| crystal | symmetry | functional | remark | net spin moment [μ_B/atom] |
|---|---|---|---|---|
| YCu8 | R-3m | r2SCAN | - | 0.0 |
| trigonal Ni₃In₂Sb | P-3m1 | r2SCAN | - | 0.0 |
| orthorhombic Ni₃As₅ | Cmc2₁ | r2SCAN | - | 0.0 |
| hexagonal RbHf₃B₉ | P6/mmm | r2SCAN | - | 0.0 |
| triclinic Tl₂ReTc₃O₁₆ | P1 | r2SCAN+rVV10 | - | 0.0 |
| PtWO4 | P42/m | r2SCAN+U | - | 0.0 |
| rhombohedral PrRhS₃ | R-3 | r2SCAN | 4f moments left out | 0.0 |
| cubic Fe₃Ru | Fm-3m | r2SCAN | - | 2.3 |